Computed values

When the LaRu2SiAs (1 0 0) surface [I4mm] (d_slab = 6.3 Å) is calculated with HSE06, the electronic DOS in a window of about ±0.2 eV centered on the Fermi energy is 0.502 states/eV per atom.